crystal; symmetry; method; result
K2CuNbSe4; Fddd, orthorhombic; HSE; computed minimum direct energy gap 2.68 eV
Cs3Bi2I6Cl3; P-3m1, trigonal; r2SCAN+rVV10; net spin moment 0.00 μB per atom